Calculated properties

Li4CuNCl2 (space group Immm, no. 71)
functional: EV93
remark: doubtful
me*: 0.47 mₑ

Ba2Zn2SiSn (space group P-6m2, no. 187), (11-20) face, 9.0 Å film
functional: HISS
calculated energy gap: 0.6 eV

LaSnSe (space group P4/nmm, no. 129)
functional: DFT-r2SCAN
cell volume per atom: 29 Å^3/atom

Ir3Co (space group Imm2, no. 44), (100) face, 5.4 Å film
functional: vdW-DF-C09
remark: doubtful: it includes the strain energy of another functional's geometry
E_surf: 4.0 J/m2

MgV5Ru6 (space group Immm, no. 71), (001) face, 12.6 Å film
functional: DFT-r2SCAN
mean distance to the closest neighbouring atom: 2.525 Å
geometric slab thickness excluding atomic radii: 10.78 Å
shortest interatomic contact: 2.405 Å

iron monoaluminide (space group Pm-3m, no. 221), point defect Nb_{Fe}, 1 in 16
functional: DFT-r2SCAN
remark: doubtful
substitution energy E_sub: -2.2 eV

WIr7 (space group Fm-3m, no. 225)
functional: OFR2
electronic DOS in a window of about ±0.4 eV centered on the Fermi energy: 0.716 states/eV per atom

YbNi4Au (space group F-43m, no. 216), point defect Va_{Yb}^×, 24-atom cell
functional: AM05
remark: doubtful; 4f moments left out
total spin moment per cell: 0.003 Bohr magnetons

Sc3AlAs4S16 (space group I-4)
functional: DFT-PBEsol
remark: doubtful
hole effective mass (harmonic mean over directions): 1.171 mₑ

W2Al5 (space group P4/mbm, no. 127), point defect Al_{W}^×, 42-atom cell
functional: DFT-r2SCAN
avg. 1NN radial relaxation around the defect (+ outward, − inward): 0.033 Å
maximum atomic displacement in the host lattice: 0.104 Å

Mn2NiO8, two-dimensional crystal
functional: PBEsol+U
electron affinity (EA): 6.5 eV

BiSbSe3 (space group Pmn2_1, no. 31), two-dimensional crystal, 2 layers
functional: r²SCAN+D4
me*: 0.19 mₑ

Hf3Ge2 (space group P4/mbm, no. 127)
functional: DFT-r2SCAN
electronic DOS in a window of about ±0.4 eV centered on the Fermi energy: 0.606 states/eV per atom

Ta2Au (space group Fmmm, no. 69)
functional: r²SCAN+SOC
electronic DOS in a window of about ±0.4 eV centered on the Fermi energy: 0.621 states/eV per atom

Ti2TaNbRu2Al10 (space group I4/mmm, no. 139)
functional: DFT-PBEsol
electronic DOS in a window of about ±0.4 eV centered on the Fermi energy: 0.644 states/eV per atom
excess enthalpy over a mechanical mixture of P4/mmm TiTaRuAl5 and P4/mmm TiNbRuAl5: -0.221 meV/atom

indium bismuthide (space group I4/m, no. 87), point defect H_{i}^×, 24-atom cell, In-rich
functional: GAM
remark: doubtful: it includes the strain energy of another functional's geometry
formation enthalpy: 1.1 eV

Ta8Ni (space group I4/mmm, no. 139), (100) face, 9.5 Å film
functional: DFT-HSE06
calculated energy gap: 0.0 eV

LuSi2NbO8 (space group I-4, no. 82), point defect Al_{Si} (site 2 of 2), 1 in 8
functional: DFT-r2SCAN
total spin moment per cell: 1 Bohr magnetons
highest spin moment of any atom: 0.080 Bohr magnetons

MnGa5 (space group I4/mcm)
functional: DFT-r2SCAN
electronic DOS in a window of about ±0.4 eV centered on the Fermi energy: 0.435 states/eV per atom
near-EF spin polarization: -47.46 %
highest spin moment of any atom: 2.856 Bohr magnetons

V2Cr2GaSe8 (space group Imm2, no. 44), point defect Va_{Cr}^×, 26-atom cell
functional: DFT-PBEsol
electronic DOS in a window of about ±0.4 eV centered on the Fermi energy: 0.428 states/eV per atom
near-EF spin polarization: -19.76 %
total spin moment per cell: 9.575 Bohr magnetons
highest spin moment of any atom: 2.450 Bohr magnetons

Mo4Rh5Zn (space group P4/mmm), (110) surface, 5.8 Å film
functional: DFT-PBEsol
work function: 4.7 eV

Cs2PdBi2 (space group Cmcm, no. 63), (010) face, 7.6 Å film
functional: DFT-PBEsol
E_surf: 0.1 J/m2

MgPd6Ag5 (space group Cmmm), (010) surface, 12.0 Å film
functional: DFT-HSE06
remark: doubtful
electronic DOS in a window of about ±0.2 eV centered on the Fermi energy: 0.270 states/eV per atom

Ag3Ga2 (space group R-3, no. 148), (0001) face, 10.7 Å film
functional: DFT-r2SCAN
electronic DOS in a window of about ±0.2 eV centered on the Fermi energy: 0.274 states/eV per atom

TaSn3S4Se4 (space group Pm, no. 6), point defect As_{Se} (site 1 of 3), 1 in 8
functional: rVV10
electronic DOS in a window of about ±0.4 eV centered on the Fermi energy: 0.248 states/eV per atom

ilmenite-type ZnSnO3 (space group R-3), Cr substituting for Sn, 1 in 8
functional: DFT-HSE06
cell parameter a: 5.257 Å
unit-cell edge length c: 14.09 Å
⟨dNN⟩ (dopant site, 6-fold coordination): 1.931 Å
atomic volume change ΔΩ/Ω0: -1.563 %

MgV2O2F8 (space group C2/m, no. 12)
functional: rVV10
lowest q = 0 optical phonon frequency ν_opt (minus sign if imaginary): 41.85 1/cm

PtHg, (110) thin film, about 8 Å thick
functional: DFT-HSE06
electronic DOS in a window of about ±0.2 eV centered on the Fermi energy: 0.210 states/eV per atom

Ba2HgSb2 (space group Cmc2_1, no. 36), point defect Va_{Sb}^× (6-fold site), 30-atom cell
functional: DFT-PBEsol
calculated highest occupied to lowest unoccupied eigenvalue gap: 0.000 eV

MgTl2MnF6 (space group Fm-3m, no. 225), point defect Cl_{F}, 1 in 18
functional: SOGGA
total spin moment per cell: 15 Bohr magnetons
highest spin moment of any atom: 4.563 Bohr magnetons

Cu2MnGeSe4 (space group Pmn2_1, no. 31), point defect F_{i}^×, 32-atom cell, from the pure elements
functional: r²SCAN+rVV10
formation enthalpy: -2.4 eV

MnFeNi2 (space group P4/mmm, no. 123), point defect H_{i}^×, 32-atom cell, from the pure elements
functional: DFT (LDA)
remark: doubtful: it includes the strain energy of another functional's geometry
formation enthalpy: -0.4 eV